First-principles data

According to r2SCAN on HSE06 geometries, the tin–tin complex (Sn_Hf–Sn_Hf) in monoclinic HfO2 [P21/c] (charge -1, spin 1/2, about C1 symmetry, nucleus: O with 3 Hf at 2.12 to 2.20 Å and 1 Sn at 2.36 Å, 2.36 Å from the atom with the most spin) (remark: this charge is never the stable one; the sign means little, as η is near 1) has a quadrupole coupling eQVzz/h of ¹⁷O of -0.83 MHz.
According to r2SCAN on HSE06 geometries, mercury replacing zirconium in monoclinic O2Zr [P21/c] (charge -1, spin 1/2, about C1 symmetry, nucleus: O with 2 Zr at 2.08 to 2.11 Å and 1 Hg at 2.20 Å, with the most spin) (remark: this charge is never the stable one) has a quadrupole coupling eQVzz/h of ¹⁷O of -6.86 MHz and a net spin on the atom (in its Voronoi cell) of 0.319 electrons.
At the r2SCAN on HSE06 geometries level, gold replacing aluminum in sapphire (Al2O3) (charge +1, spin 1/2, about C1 symmetry, nucleus: O with 3 Al at 1.84 to 2.00 Å and 1 Au at 2.16 Å, 2.16 Å from the atom with the most spin) (remark: the sign means little, as η is near 1) shows a quadrupole coupling eQVzz/h of ¹⁷O of 2.86 MHz.
According to PBEsol on HSE06 geometries, tungsten replacing hafnium in ordered Hf0.5Zr0.5O2 [Pc] (polar orthorhombic phase, Hf and Zr in alternate (001) planes, charge -1, spin 3/2, about C1 symmetry, nucleus: O with 2 Zr at 2.01 to 2.14 Å and 1 W at 2.06 Å, 2.06 Å from the atom with the most spin) (remark: the sign means little, as η is near 1) has a quadrupole coupling eQVzz/h of ¹⁷O of -2.28 MHz.
At the r2SCAN on HSE06 geometries level, the vacancy–phosphorus complex (V_O–P_Si) in zircon-type O4SiZr (charge 0, spin 1/2, about Cs symmetry, nucleus: O with 1 Si at 1.63 Å and 2 Zr at 2.12 to 2.28 Å, 5.77 Å from the atom with the most spin) shows a quadrupole coupling eQVzz/h of ¹⁷O of -2.77 MHz and a net spin on the atom (in its Voronoi cell) of 0.008 electrons.